Simulation summary

Compound	Case	Theory	Remark	Result
indium zinc oxide (amorphous, 1 In per 1 Zn)	O atom (neighbours Zn at 1.96 Å (which has 4 O), Zn at 2.08 Å (4 O), In at 2.19 Å (6 O), In at 2.30 Å (4 O); 3.78 Å from the defect) at an O vacancy (charge +1; the missing O was bonded to 1 In and 2 Zn; nearest metals Zn at 1.8 Å, In at 2.0 Å, Zn at 2.3 Å, Zn at 3.4 Å and Zn at 3.5 Å)	HSE06 on r²SCAN geometries	a learned potential made the glass; this form is never the stable one in HSE06	s contribution to the local spin moment in the PAW sphere 0.004 electrons; on-site p spin magnetisation within the PAW radius 0.052 electrons
low-density a-InGaZnO4 (ρ = 5.24 g/cm³)	Zn atom (neighbours O at 1.85, 1.86 and 2.00 Å; nearest metal Ga at 2.72 Å; 4.1 Å from the defect) at an O vacancy (charge +1; the missing O was bonded to 1 In, 1 Ga and 1 Zn; nearest metals In at 1.8 Å, Zn at 2.1 Å, Ga at 2.8 Å, In at 3.0 Å and Ga at 3.3 Å)	DFT-r2SCAN	a learned potential made the glass; this form is never the stable one in HSE06	s contribution to the local spin moment in the PAW sphere 0.005 electrons; on-site p spin magnetisation within the PAW radius 0.003 electrons; on-site d spin population (PAW sphere) 0.000 electrons
indium zinc oxide (amorphous, 2 In per 1 Zn)	In atom (neighbours O at 2.07, 2.08, 2.23, 2.25, 2.43 and 2.59 Å; nearest metal In at 3.29 Å; 5.42 Å from the defect) at an O vacancy (charge +1; the missing O was bonded to 3 In; nearest metals In at 1.8 Å, In at 2.3 Å, In at 3.4 Å, In at 3.6 Å and In at 3.7 Å)	LAK on r²SCAN geometries	a learned potential made the glass; it may ionize in a larger cell; this form is never the stable one in HSE06	s contribution to the local spin moment in the PAW sphere 0.003 electrons; on-site p spin magnetisation within the PAW radius 0.003 electrons; on-site d spin population (PAW sphere) 0.001 electrons
gallium zinc oxide (amorphous, 1 Ga per 5 Zn)	Ga atom (neighbours O at 1.79, 1.84 and 1.85 Å; nearest metal Zn at 2.94 Å; 1.78 Å from the defect) with the most spin in its sphere at an O vacancy (charge +1; the missing O was bonded to 1 Ga and 2 Zn; nearest metals Ga at 1.8 Å, Zn at 1.9 Å, Zn at 2.0 Å, Zn at 3.2 Å and Ga at 3.2 Å)	HSE06 on r²SCAN geometries	a learned potential made the glass; this form is never the stable one in HSE06	s contribution to the local spin moment in the PAW sphere 0.031 electrons; on-site p spin magnetisation within the PAW radius 0.058 electrons; on-site d spin population (PAW sphere) 0.016 electrons
In-Ga-Zn oxide (amorphous, 5:1:6 metal atomic ratio)	In atom (neighbours O at 2.11, 2.16, 2.18, 2.23, 2.31 and 2.36 Å; nearest metal Zn at 2.95 Å; 4.38 Å from the defect) at an O vacancy (charge +1; the missing O was bonded to 1 In, 1 Ga and 1 Zn; nearest metals Ga at 1.8 Å, Zn at 2.1 Å, In at 2.4 Å, Zn at 3.3 Å and Zn at 3.8 Å)	DFT-r2SCAN	a learned potential made the glass; it may ionize in a larger cell; this form is never the stable one in HSE06	s contribution to the local spin moment in the PAW sphere 0.002 electrons; on-site p spin magnetisation within the PAW radius 0.001 electrons; on-site d spin population (PAW sphere) 0.000 electrons
amorphous In-Ga oxide (In:Ga = 1:5)	Ga atom (neighbours O at 1.81, 1.88, 1.90 and 1.91 Å; H at 2.17 Å; nearest metal Ga at 2.90 Å; 2.17 Å from the defect) at interstitial H (charge 0; as H on metal; nearest metals Ga at 2.1 Å, Ga at 2.2 Å, Ga at 2.9 Å, Ga at 2.9 Å and In at 3.1 Å)	DFT-r2SCAN	a learned potential made the glass; the structure isn't a minimum in HSE06; this form is never the stable one in HSE06	s contribution to the local spin moment in the PAW sphere -0.005 electrons; on-site p spin magnetisation within the PAW radius -0.003 electrons; on-site d spin population (PAW sphere) 0.009 electrons
In-Ga-Zn oxide (amorphous, 1:2:1 metal atomic ratio)	O atom (neighbours Ga at 1.83 Å (which has 4 O), Ga at 1.85 Å (3 O), Zn at 2.04 Å (4 O); 2.93 Å from the defect) at an O vacancy (charge +1; the missing O was bonded to 1 In and 2 Ga; nearest metals Ga at 1.8 Å, Ga at 2.3 Å, In at 3.3 Å, In at 3.3 Å and Ga at 3.5 Å)	DFT-r2SCAN	a learned potential made the glass; this form is never the stable one in HSE06	s contribution to the local spin moment in the PAW sphere 0.005 electrons; on-site p spin magnetisation within the PAW radius 0.048 electrons
amorphous Ga2O3	Ga atom (neighbours O at 1.90, 1.92, 1.95, 1.99 and 2.01 Å; nearest metal Ga at 2.83 Å; 4.2 Å from the defect) at interstitial H (charge 0; as H on metal; nearest metals Ga at 1.8 Å, Ga at 2.2 Å, Ga at 2.6 Å, Ga at 2.8 Å and Ga at 3.4 Å)	DFT-r2SCAN	a learned potential made the glass; this form is never the stable one in HSE06	s contribution to the local spin moment in the PAW sphere 0.001 electrons; on-site p spin magnetisation within the PAW radius 0.001 electrons; on-site d spin population (PAW sphere) 0.001 electrons
In-Ga-Zn oxide (amorphous, 1:3:6 metal atomic ratio)	Ga atom (neighbours O at 1.91, 1.92 and 1.93 Å; H at 1.73 Å; nearest metal Zn at 2.61 Å; 1.73 Å from the defect) with the most spin in its sphere at an O vacancy holding one H (charge 0; as H on metal; the missing O was bonded to 2 Ga and 1 Zn; nearest metals Ga at 1.8 Å, Zn at 2.0 Å, Ga at 2.4 Å, Zn at 2.5 Å and Zn at 3.1 Å)	LAK on r²SCAN geometries	a learned potential made the glass; it may ionize in a larger cell; this form is never the stable one in HSE06	s contribution to the local spin moment in the PAW sphere 0.057 electrons; on-site p spin magnetisation within the PAW radius 0.080 electrons; on-site d spin population (PAW sphere) 0.016 electrons
amorphous Ga-Zn oxide (Ga:Zn = 1:1)	Ga atom (neighbours O at 1.78, 1.84 and 1.87 Å; nearest metal Zn at 2.71 Å; 1.93 Å from the defect) with the most spin in its sphere at an O vacancy holding two H (charge +1; as H2; the missing O was bonded to 2 Ga and 2 Zn; nearest metals Ga at 1.9 Å, Zn at 2.4 Å, Zn at 3.0 Å, Zn at 3.0 Å and Ga at 3.1 Å)	LAK on r²SCAN geometries	a learned potential made the glass; this form is never the stable one in HSE06	s contribution to the local spin moment in the PAW sphere 0.070 electrons; on-site p spin magnetisation within the PAW radius 0.077 electrons; on-site d spin population (PAW sphere) 0.013 electrons
amorphous In-Zn oxide (In:Zn = 1:2)	In atom (neighbours O at 2.09, 2.14, 2.21, 2.22, 2.23 and 2.33 Å; nearest metal Zn at 3.05 Å; 3.71 Å from the defect) at interstitial H (charge 0; as H on metal; nearest metals Zn at 1.7 Å, In at 2.2 Å, Zn at 2.3 Å, Zn at 2.7 Å and In at 3.2 Å)	HSE06 on r²SCAN geometries	a learned potential made the glass; the structure isn't a minimum in HSE06; this form is never the stable one in HSE06	s contribution to the local spin moment in the PAW sphere -0.001 electrons; on-site p spin magnetisation within the PAW radius -0.001 electrons; on-site d spin population (PAW sphere) 0.000 electrons
In-Ga-Zn oxide (amorphous, 3:2:1 metal atomic ratio)	H atom (neighbours Ga at 1.84 Å (which has 4 O), In at 2.01 Å (5 O); nearest O at 2.39 and 2.40 Å) at interstitial H (charge 0; as H on metal; nearest metals Ga at 1.8 Å, In at 2.0 Å, Zn at 2.4 Å, In at 2.5 Å and Ga at 2.8 Å)	HSE06 on r²SCAN geometries	a learned potential made the glass; the structure isn't a minimum in HSE06; this form is never the stable one in HSE06	s contribution to the local spin moment in the PAW sphere 0.114 electrons